Computed values

AgMg2AlSe4 [I-42m], (101) surface
functional: DFT (r2SCAN)
surface energy: 0.53 J/m²